First-principles data

crystal & symmetry & method & remark & computed band gap [eV] \\
\hline
La$_5$In$_2$Sn$_2$ & Cmce, no. 64 & r2SCAN & - & 0.00 \\
K$_4$U$_3$ZrSe$_8$ & R$\bar{3}$m, no. 166 & HSE06 & - & 0.00 \\
CuAlCr$_4$Te$_8$ & F$\bar{4}$3m, no. 216 & HSE06 & - & 0.72 \\
Rb2KHoF6 & P21/c & r2SCAN & 4f levels left out & 7.33 \\
HfTaC$_2$ & P4/mmm, no. 123 & r2SCAN & - & 0.00 \\
Hg2Cr2O8·H2O & C2/c & HSE06 & - & 3.45 \\
Mg2WMoN4 & P-6m2 & HSE06 & - & 1.04 \\
AgMnTiS$_4$ & Imma, no. 74 & HSE06 & - & 0.00 \\